Simulation summary

When an Ag-on-In substitution in Ca5In in P4/mmm (sublattice concentration 1/4) is calculated with HSE06 hybrid DFT, the density of states within about 0.4 eV of the Fermi level is 0.742 states/eV per atom.
We ran GGA-PBEsol on CaYAuAg in F-43m and found that its density of states within about 0.4 eV of the Fermi level is 0.651 states/eV per atom.
When an Y-on-Hf substitution in Hf2S in P6_3/mmc (sublattice concentration 1/16) is calculated with SG4, the density of states within about 0.4 eV of the Fermi level is 0.433 states/eV per atom.
We ran r2SCAN meta-GGA on a neutral W-site vacancy (site 4 of 4) in V5W11 in P4/mmm (periodic cell with 32 atoms) and found that its density of states within about 0.4 eV of the Fermi level is 0.631 states/eV per atom.
When a Cl-on-O substitution (next to 2 Ir) in pyrochlore Y2Ir2O7 (sublattice concentration 1/28) is calculated with TM, the density of states within about 0.4 eV of the Fermi level is 0.424 states/eV per atom.
We ran vdW-DF on Y6Se2S3 in C2/m and found that its density of states within about 0.4 eV of the Fermi level is 0.613 states/eV per atom.
We ran optB88-vdW on ZrPdAl5 in P4/mmm and found that its density of states within about 0.4 eV of the Fermi level is 0.390 states/eV per atom.
We ran HSE06 hybrid DFT on the neutral Zr self-interstitial in ScZrCoGe2 in C2/m (periodic cell with 30 atoms) and found that its density of states within about 0.4 eV of the Fermi level is 0.357 states/eV per atom.
When an Ag-on-Rh substitution (site 2 of 5) in MoFeRh14 in P4/mmm (sublattice concentration 1/28) is calculated with GGA-PBEsol, the density of states within about 0.4 eV of the Fermi level is 1.131 states/eV per atom, the spin polarisation near the Fermi level is 3.05 %, the net spin moment of the cell is 6.1 μB and the largest spin moment on one atom is 2.896 μB.
We ran r2SCAN+D3(BJ) on a neutral Pt vacancy (site 1 of 4) in TiPt4Se8Te2 in P3m1 (45-atom cell) and found that its density of states within about 0.4 eV of the Fermi level is 0.413 states/eV per atom, its spin polarisation near the Fermi level is 3.55 %, its net spin moment of the cell is 0.136 μB and its largest spin moment on one atom is 0.053 μB.
When neutral interstitial O in La2H5 in I4_1/amd (periodic cell with 28 atoms) is calculated with HSE06 hybrid DFT (remark: doubtful: the average over energy may be far from the value at the Fermi level itself, and can even change the other way), the density of states within about 0.4 eV of the Fermi level is 0.092 states/eV per atom.
We ran HSE06 hybrid DFT on an As-on-Al substitution (next to 6 Al and 8 Ru) in Ru2Al3 in I4/mmm (3.7% As-doped) and found that its density of states within about 0.4 eV of the Fermi level is 0.186 states/eV per atom.
We ran r2SCAN meta-GGA on a neutral P-site vacancy (8-fold site) in PaP2 in P4/nmm (periodic cell with 24 atoms) and found that its density of states within about 0.4 eV of the Fermi level is 0.776 states/eV per atom.
When a Ge-on-Ir substitution in CsCl-type IrAl (sublattice concentration 1/16) is calculated with HSE06 hybrid DFT, the density of states within about 0.4 eV of the Fermi level is 0.141 states/eV per atom.
We ran GGA-PBEsol on a Mg-on-Mn substitution in MnNi6Sb in P-6m2 (25% Mg-doped) (remark: not the ground state) and found that its density of states within about 0.4 eV of the Fermi level is 1.114 states/eV per atom, its spin polarisation near the Fermi level is 5.42 %, its net spin moment of the cell is 13.78 μB and its largest spin moment on one atom is 3.347 μB.
We ran GGA-PBEsol on a neutral Sb-on-Ru antisite in HfRuSb in F-43m (24-atom cell) and found that its density of states within about 0.4 eV of the Fermi level is 0.451 states/eV per atom.